Simulation summary

At the ωB97M-V/SMD//B3LYP-D4 level, the breaking of the Si-Sn bond in a cluster model of SiGeSn, SiH3-SnH3, on reaction with F⁻ in the aqueous phase (with 3 extra explicit water molecules and 1 M etchant, via an associative route) (remark: this method missed its lab check) shows a G(product complex) − G(separated reactants) at 25 °C of -16.6 kJ mol⁻¹. According to PBE0-D3(BJ)/SMD//B3LYP-D4, the aqueous cleavage of the Si-Si bond of SiH2F-SiH3 (a cluster model of silicon) by F⁻ (3 further explicit waters, etchant at 1 mol/L, associative path) (remark: this method missed its lab check) has a G(product complex) − G(separated reactants) at 25 °C of -82.7 kJ mol⁻¹. At the r2SCAN-D4/SMD//B3LYP-D4 level, H3O⁺-mediated Si–O bond hydrolysis in Si(OSiH3)(OH)2–OSiH3 (SiO2 cluster model) in aqueous solution (with 3 extra explicit water molecules and 1 M etchant, via an associative route) (remark: this method missed its lab check; probably too high, as the hydronium must stay beside the bond) shows a G(product complex) − G(separated reactants) at 25 °C of 46.9 kJ mol⁻¹. At the ωB97M-V/C-PCM//B3LYP-D4 level, Si-O bond breaking by H2O2(aq), without O-O scission, in SiO2 modeled as a Si(OSiH3)(OH)2-OSiH3 cluster (with 3 extra explicit water molecules and 1 M etchant, via an associative route) (remark: this method missed its lab check) shows a G(product complex) − G(separated reactants) at 25 °C of 48.9 kJ mol⁻¹. According to PBE0-D3(BJ)/SMD//B3LYP-D4, the aqueous cleavage of the Sb-O bond of Sb(OH)2-OSb(OH)2 (a cluster model of the native oxide of a III-V compound of Sb) by acid hydrolysis with H3O⁺ (with 3 extra explicit water molecules and 1 M etchant, via an associative route) (remark: this method missed its lab check; probably too high, as the hydronium must stay beside the bond) has a G(product complex) − G(separated reactants) at 25 °C of 17.3 kJ mol⁻¹. According to ωB97M-V/C-PCM//B3LYP-D4, Si nitride Si-N scission by H3PO4 (Si(NHSiH3)2(NH2)-NHSiH3 cluster, aqueous phase) (with 3 extra explicit water molecules and 1 M etchant, via an associative route) (remark: this method missed its lab check) has a G(product complex) − G(separated reactants) at 25 °C of -46.6 kJ mol⁻¹. According to ωB97M-V/SMD//B3LYP-D4, the aqueous cleavage of the Si-N bond of Si(NH2)3-NHBH2 (a cluster model of SiBN) by H3PO4 (3 further explicit waters, etchant at 1 mol/L, associative path) (remark: this method missed its lab check) has a G(product complex) − G(separated reactants) at 25 °C of -47.3 kJ mol⁻¹. According to ωB97M-V/C-PCM//B3LYP-D4, the Si-O bond-breaking reaction of water with the borosilicate glass model SiF3-OB(OH)2 in aqueous solution (aided by H3PO4) (with 3 extra explicit water molecules and 1 M etchant, via an associative route) (remark: this method missed its lab check) has a G(product complex) − G(separated reactants) at 25 °C of 9.3 kJ mol⁻¹.